[PET-OMat-S (machine-learned potential)] USeTe [Pnma, orthorhombic], (110)-oriented surface, 5.5 Å slab: specific surface energy = 0.45 J/m^2
[r2SCAN meta-GGA] NiCo₄Fe₅ [P4/m, tetragonal], (110)-oriented surface, 8.8 Å slab: specific surface energy = 2.88 J/m^2
[r2SCAN meta-GGA] Nb2CSb [R-3m], (11-20) surface, 8.2 Å film: specific surface energy = 1.93 J/m^2
[DFT-LDA] MgCa₅ [P4/mmm, tetragonal], (110)-oriented surface, 8.4 Å slab: specific surface energy = 0.56 J/m^2